crystal  symmetry  case  functional  remark  result
Zn3Se2S  No. 9  valence-band holes  r2SCAN + spin-orbit coupling  -  maximum S²σ/τ at 300 K 8.9 ×10¹⁰ W/(m K² s); maximum S²σ/τ at 600 K 31 ×10¹⁰ W/(m K² s); maximum S²σ/τ at 900 K 56 ×10¹⁰ W/(m K² s)
Sr2CaMgSe4  P2/m  holes  r2SCAN + spin-orbit coupling  -  maximum S²σ/τ at 300 K 5.5 ×10¹⁰ W/(m K² s); maximum S²σ/τ at 600 K 15 ×10¹⁰ W/(m K² s); maximum S²σ/τ at 900 K 27 ×10¹⁰ W/(m K² s)
Sc2SrO4  No. 63  electrons as charge carriers  HSE06 + spin-orbit coupling  -  maximum S²σ/τ at 300 K 4.1 ×10¹⁰ W/(m K² s); maximum S²σ/τ at 600 K 11 ×10¹⁰ W/(m K² s); maximum S²σ/τ at 900 K 20 ×10¹⁰ W/(m K² s)
WSrON2  No. 1  electrons as charge carriers  r2SCAN + spin-orbit coupling  The undoped crystal's own electrons and holes change the coefficient by 10 μV/K or more up to 10¹⁹ per cm³ at 900 K, and the second set's often at heavier doping and lower temperature too. Those values hang on the gap, and on giving electrons and holes the same relaxation time. r2SCAN usually makes a gap too narrow. HSE06 gives these bands a gap of 1.41 eV  maximum S²σ/τ at 300 K 11 ×10¹⁰ W/(m K² s); maximum S²σ/τ at 600 K 24 ×10¹⁰ W/(m K² s); maximum S²σ/τ at 900 K 33 ×10¹⁰ W/(m K² s)
Li8SnO6  R-3  electrons  HSE06 + spin-orbit coupling  -  maximum S²σ/τ at 300 K 3.2 ×10¹⁰ W/(m K² s); maximum S²σ/τ at 600 K 8.8 ×10¹⁰ W/(m K² s); maximum S²σ/τ at 900 K 16 ×10¹⁰ W/(m K² s)
PdFeZr2Sb2  No. 122  electrons as charge carriers  HSE06 + spin-orbit coupling  -  maximum S²σ/τ at 300 K 6.8 ×10¹⁰ W/(m K² s); maximum S²σ/τ at 600 K 20 ×10¹⁰ W/(m K² s); maximum S²σ/τ at 900 K 40 ×10¹⁰ W/(m K² s)
grumiplucite (HgBi2S4)  No. 12  electrons as charge carriers  r2SCAN + spin-orbit coupling  The undoped crystal's own electrons and holes change the coefficient by 10 μV/K or more up to 10¹⁸ per cm³ at 900 K, and the second set's often at heavier doping and lower temperature too. Those values hang on the gap, and on giving electrons and holes the same relaxation time. r2SCAN usually makes a gap too narrow. HSE06 gives these bands a gap of 1.35 eV  peak relaxation-time-normalized power factor at 300 K with S at least 100 μV K⁻¹ in absolute value 2.5 ×10¹⁰ W/(m K² s)
Bi2S3  No. 167  electrons as charge carriers  HSE06 + spin-orbit coupling  -  maximum S²σ/τ at 300 K 14 ×10¹⁰ W/(m K² s); maximum S²σ/τ at 600 K 33 ×10¹⁰ W/(m K² s); maximum S²σ/τ at 900 K 46 ×10¹⁰ W/(m K² s)
Cu2CdGeTeS3  Cm  electrons  HSE06 + spin-orbit coupling  -  peak relaxation-time-normalized power factor at 300 K with S at least 100 μV K⁻¹ in absolute value 1.5 ×10¹⁰ W/(m K² s); peak relaxation-time-normalized power factor at 600 K with S at least 100 μV K⁻¹ in absolute value 6.1 ×10¹⁰ W/(m K² s); peak relaxation-time-normalized power factor at 900 K with S at least 100 μV K⁻¹ in absolute value 17 ×10¹⁰ W/(m K² s)
CdHg2MgSe4  No. 121  valence-band holes  HSE06 + spin-orbit coupling  -  maximum S²σ/τ at 300 K 7.1 ×10¹⁰ W/(m K² s); maximum S²σ/τ at 600 K 25 ×10¹⁰ W/(m K² s); maximum S²σ/τ at 900 K 47 ×10¹⁰ W/(m K² s)
Bi2GeSe4  No. 166  electrons as charge carriers  HSE06 + spin-orbit coupling  -  peak relaxation-time-normalized power factor at 600 K with S at least 100 μV K⁻¹ in absolute value 5.3 ×10¹⁰ W/(m K² s)
TiNaCsO3  No. 63  valence-band holes  HSE06 + spin-orbit coupling  -  maximum S²σ/τ at 300 K 22 ×10¹⁰ W/(m K² s); maximum S²σ/τ at 600 K 37 ×10¹⁰ W/(m K² s); maximum S²σ/τ at 900 K 50 ×10¹⁰ W/(m K² s)